[r2SCAN+rVV10 with HSE06 band edges] cubic KBr(100)/chalcopyrite-type CuPN₂(101) heterojunction: ΔEv (KBr relative to CuPN₂) = -0.844 eV, ΔEc (KBr relative to CuPN₂) = 1.38 eV
[r2SCAN+rVV10 with HSE06 band edges] orthorhombic Ca₂SiO₄(110)/trigonal SiO₂(011̄1) heterojunction, fit 4: ΔEv (Ca₂SiO₄ relative to SiO₂) = 3.57 eV, ΔEc (Ca₂SiO₄ relative to SiO₂) = 1.63 eV
[r2SCAN+rVV10 with HSE06 band edges] cubic Mg₂Ge(111)/orthorhombic Ba₃P₄(010) heterojunction: ΔEv (Mg₂Ge relative to Ba₃P₄) = 0.797 eV, ΔEc (Mg₂Ge relative to Ba₃P₄) = 0.148 eV
[r2SCAN+rVV10 with HSE06 band edges] hexagonal GaN(112̄0)/rhombohedral Ba₃As₂O₈(0001) heterojunction: ΔEv (GaN relative to Ba₃As₂O₈) = 1.98 eV, ΔEc (GaN relative to Ba₃As₂O₈) = -1.09 eV
[r2SCAN+rVV10 with HSE06 band edges] zinc-blende ZnTe(110)/tetragonal CuGaSe₂(101) heterojunction: ΔEv (ZnTe relative to CuGaSe₂) = 0.0398 eV, ΔEc (ZnTe relative to CuGaSe₂) = 0.710 eV
[r2SCAN+rVV10 with HSE06 band edges] cubic SiGe(110)/double perovskite Ca₃WO₆(001) heterojunction, fit 2: ΔEv (SiGe relative to Ca₃WO₆) = 3.84 eV, ΔEc (SiGe relative to Ca₃WO₆) = 0.224 eV
[r2SCAN+rVV10 with HSE06 band edges] CaFe2O4-type SrIn₂O₄(100)/cubic Si(111) heterojunction, fit 2: ΔEv (SrIn₂O₄ relative to Si) = -2.90 eV, ΔEc (SrIn₂O₄ relative to Si) = -0.524 eV
[r2SCAN+rVV10 with HSE06 band edges] hexagonal WS₂(0001)/PbFCl-type BaHBr(001) heterojunction: ΔEv (WS₂ relative to BaHBr) = 0.827 eV, ΔEc (WS₂ relative to BaHBr) = -1.75 eV
[r2SCAN+rVV10 with HSE06 band edges] orthorhombic Ca₃GeO(121)/tetragonal SnO₂(110) heterojunction: ΔEv (Ca₃GeO relative to SnO₂) = 3.52 eV, ΔEc (Ca₃GeO relative to SnO₂) = 1.28 eV
[r2SCAN+rVV10 with HSE06 band edges] tetragonal SrS₂(112)/cubic Y₃Al₅O₁₂(110) heterojunction: ΔEv (SrS₂ relative to Y₃Al₅O₁₂) = 3.27 eV, ΔEc (SrS₂ relative to Y₃Al₅O₁₂) = -0.597 eV
[r2SCAN+rVV10 with HSE06 band edges] chalcopyrite CaGeN₂(110)/TiO₂(100) (P4₂/mnm) heterojunction: ΔEv (CaGeN₂ relative to TiO₂) = 1.96 eV, ΔEc (CaGeN₂ relative to TiO₂) = 2.60 eV
[r2SCAN+rVV10 with HSE06 band edges] cubic ZnS(110)/orthorhombic CaSc₂O₄(001) heterojunction: ΔEv (ZnS relative to CaSc₂O₄) = 1.25 eV, ΔEc (ZnS relative to CaSc₂O₄) = -0.543 eV
[r2SCAN+rVV10 with HSE06 band edges] cubic NaF(100)/cubic GaAs(110) heterojunction: ΔEv (NaF relative to GaAs) = -4.95 eV, ΔEc (NaF relative to GaAs) = 2.58 eV
[r2SCAN+rVV10 with HSE06 band edges] R-3m KPrO2(10-14) on P21/c SrNb2O6(010) (remark: 4f levels left out): ΔEv (KPrO₂ relative to SrNb₂O₆) = 0.472 eV, ΔEc (KPrO₂ relative to SrNb₂O₆) = 0.986 eV
[r2SCAN+rVV10 with HSE06 band edges] zircon-type ZrSiO₄(110)/rock-salt MgO(100) heterojunction: ΔEv (ZrSiO₄ relative to MgO) = -1.74 eV, ΔEc (ZrSiO₄ relative to MgO) = -1.94 eV
[r2SCAN+rVV10 with HSE06 band edges] cubic ZnSe(110)/cubic BaSnO₃(100) heterojunction, fit 3: ΔEv (ZnSe relative to BaSnO₃) = 1.58 eV, ΔEc (ZnSe relative to BaSnO₃) = 1.33 eV
[r2SCAN+rVV10 with HSE06 band edges] trigonal Ag₂BaS₂(101̄1)/rhombohedral AlF₃(112̄0) heterojunction: ΔEv (Ag₂BaS₂ relative to AlF₃) = 6.65 eV, ΔEc (Ag₂BaS₂ relative to AlF₃) = -2.11 eV
[r2SCAN+rVV10 with HSE06 band edges] tetragonal TeO₂(100)/tetragonal La₂Pd₂O₅(111) heterojunction: ΔEv (TeO₂ relative to La₂Pd₂O₅) = -0.916 eV, ΔEc (TeO₂ relative to La₂Pd₂O₅) = 0.349 eV
[r2SCAN+rVV10 with HSE06 band edges] cubic SrN₂O₆(100)/cubic SrTiO₃(100) heterojunction: ΔEv (SrN₂O₆ relative to SrTiO₃) = -1.29 eV, ΔEc (SrN₂O₆ relative to SrTiO₃) = 1.16 eV
[r2SCAN+rVV10 with HSE06 band edges] trigonal CaMg₂As₂(101̄1)/cubic RbF(100) heterojunction: ΔEv (CaMg₂As₂ relative to RbF) = 5.78 eV, ΔEc (CaMg₂As₂ relative to RbF) = -0.119 eV
[r2SCAN+rVV10 with HSE06 band edges] rhombohedral ZnTiO₃(0001)/hexagonal WSe₂(0001) heterojunction: ΔEv (ZnTiO₃ relative to WSe₂) = -1.68 eV, ΔEc (ZnTiO₃ relative to WSe₂) = 1.67 eV
[r2SCAN+rVV10 with HSE06 band edges] X₁-La₂SiO₅(101̄)/monoclinic MgWO₄(110) heterojunction: ΔEv (La₂SiO₅ relative to MgWO₄) = 1.03 eV, ΔEc (La₂SiO₅ relative to MgWO₄) = 2.46 eV
[r2SCAN+rVV10 with HSE06 band edges] Pmn21 Ag3PS4(010) on I41/amd CaCrO4(100): ΔEv (Ag₃PS₄ relative to CaCrO₄) = 2.49 eV, ΔEc (Ag₃PS₄ relative to CaCrO₄) = 1.23 eV
[r2SCAN+rVV10 with HSE06 band edges] R-3m KLaS2(0001) on P63/mmc MoTe2(0001), fit 2: ΔEv (KLaS₂ relative to MoTe₂) = 0.627 eV, ΔEc (KLaS₂ relative to MoTe₂) = 2.86 eV